{"compound": "CaCoO2", "space_group": "I-42d", "method": "r²SCAN+U", "E_form [eV atom⁻¹]": -2.1}